Computed values

| crystal | space group | system | method | remark | result |
|---|---|---|---|---|---|
| Ni$_2$CdO$_3$ | P$\bar{3}$m1, trigonal | - | r2SCAN+U | - | formation energy from the elements -1.21 eV/atom |
| NiSbS | P213 | - | r²SCAN | - | shear modulus μ 57 GPa; E 143 GPa |
| Ir$_{16}$Hf$_6$Si$_7$ | Fm$\bar{3}$m, cubic | - | r²SCAN | - | density 16.62 g/cm^3; E$_{compound}$ − E$_{competing}$ phases 66 meV per atom; cohesive energy per atom 7.27 eV/atom; electronic DOS g(E$_F$) 0.69 per eV per atom |
| MnNiSrO$_4$ | P2$_1$/m, monoclinic | - | r²SCAN | - | net magnetic moment μ 0.14 Bohr magnetons per atom |
| Mn$_2$Cu$_3$O$_4$F$_2$ | C2/m, monoclinic | - | r²SCAN | - | density 5.33 g/cm^3; E$_{compound}$ − E$_{competing}$ phases 150 meV per atom; cohesive energy per atom 4.31 eV/atom |
| Cd$_2$MnMg | Fm$\bar{3}$m, cubic | - | r²SCAN | - | net magnetic moment μ 0.99 Bohr magnetons per atom |
| Nb5AuBeGe | Fmmm | - | r²SCAN | - | formation energy from the elements -0.28 eV/atom |
| FeOHCl | P$\bar{3}$m1, trigonal | - | r2SCAN+rVV10 | - | formation energy from the elements -1.10 eV/atom |
| Nb$_5$Ba$_4$O$_{11}$ | P4/mmm, tetragonal | - | r²SCAN | - | net magnetic moment μ 0.00 Bohr magnetons per atom |
| Sr2CoTcO6 | C2/m | - | r2SCAN+U | - | calculated band-gap energy 0.20 eV |
| Tc$_3$Nb$_3$Na$_2$Te$_6$ | Pm, monoclinic | - | r2SCAN+rVV10 | - | net magnetic moment μ 0.00 Bohr magnetons per atom |
| Sn$_2$InLa$_2$ | P4/mbm, tetragonal | temperature: 1200 | PET-MAD, by classical dynamics | - | average linear CTE (300–1200 K, MD with a universal MLIP) 16.1 10⁻⁶/K |
| AgLuCaTe$_3$ | R3m, rhombohedral | - | HSE | - | calculated band-gap energy 1.54 eV |
| Rb2FeO3 | C2/c | transition: Néel | r2SCAN+U fit to orders, mean field | - | T_N^MF (total-energy mapping) 252 K |
| CaB2S4 | I-4 | - | PBE0 | - | net magnetic moment μ 0.00 Bohr magnetons per atom |
| RuVP | Pmmn, orthorhombic | - | GGA-PBEsol | the magnetic order is undecided | net magnetic moment μ 0.00 Bohr magnetons per atom |
| AlMnC$_2$ | P6$_3$/mmc, hexagonal | non-spin-polarized | r²SCAN | - | formation energy from the elements 0.32 eV/atom |
| FeNa$_3$O$_4$ | P2/c, monoclinic | - | r²SCAN | - | net magnetic moment μ 0.00 Bohr magnetons per atom |
| TiTa2Be2 | P4/mbm | - | r²SCAN | - | highest magnetic moment on any atom 0.82 Bohr magnetons; volume magnetization μ$_{0M}$ 0.00 T; absolute DOS spin polarization at E$_F$ 0.0 %; min(E$_{non}$-FM) − E$_{FM}$ -45 meV per magnetic atom |
| IrOF$_2$ | C2/c, monoclinic | - | r²SCAN | - | density 8.71 g/cm^3; E$_{compound}$ − E$_{competing}$ phases 113 meV per atom; cohesive energy per atom 4.17 eV/atom; electronic DOS g(E$_F$) 0.48 per eV per atom |
| Hg-1234 (HgCu$_4$Ca$_3$Ba$_2$O$_{10}$) | - | - | r²SCAN | - | formation energy from the elements -1.93 eV/atom |
| Cs2PtP2 | Cmcm | - | GGA-PBE | - | mean atomic volume 33.2 Å³ per atom |
| AlFe$_3$Ge$_2$ | P6/mmm, hexagonal | - | r²SCAN | - | formation energy from the elements -0.08 eV/atom |
| Ra$_2$SiO$_4$ | P$\bar{3}$m1, trigonal | - | r²SCAN | - | density 7.04 g/cm^3; E$_{compound}$ − E$_{competing}$ phases 95 meV per atom; cohesive energy per atom 5.78 eV/atom |